CoRhNi2Cu3 (space group P21/m)
functional: BEEF-vdW
remark: doubtful: it includes the strain energy of another functional's geometry
energy of mixing from Co2Ni2Cu3 and Rh2Ni2Cu3 in the R-3m structure: -2.042 meV/atom

W3IrPtAl3 (space group P3)
functional: r2SCAN meta-GGA
formation energy: -0.14 eV/atom

RhNi4 (space group I4/m), (100) surface, 8.4 Å film
functional: r2SCAN meta-GGA
mean distance to the nearest neighbour: 2.410 Å
distance between the film's outermost nuclei: 7.513 Å
shortest distance between two atoms: 2.319 Å

ordered Hg0.5Zn0.5S (space group R3m)
functional: HSE06 hybrid DFT
lattice constant a: 3.999 Å
lattice constant c: 19.80 Å
density: 5.999 g/cm³
mean distance to the nearest neighbour: 2.402 Å
shortest distance between two atoms: 2.333 Å

ScZr2Rh4Zn (space group R-3m), point defect Hg_{Zn}, 1 out of 4
functional: DFT (PBEsol)
density of states within about 0.4 eV of the Fermi level: 0.577 states/eV per atom

ScTiCu4Al2 (space group I41/amd), (110) surface, 6.4 Å thick film
functional: HSE06 hybrid DFT
calculated band gap: 0.00 eV

Pd7Cu3 (space group C2/m), neutral Pd vacancy (site 2 of 4), 30-atom cell, Pd-rich
functional: r2SCAN+SOC
remark: doubtful: it includes the strain energy of another functional's geometry
formation energy: 1.34 eV

Mg2HfIn (space group P4/mmm), point defect In_{i}⁰, supercell of 32 atoms
functional: HSE06 hybrid DFT
density of states within about 0.4 eV of the Fermi level: 0.308 states/eV per atom